At the DFT-r2SCAN level, the interface between Tl$_3$Lu and HfSiO$_4$ (remark: a learned potential made the glass; this method failed a lab check: effective work function on HfO₂) shows an effective work function of 3.803 eV.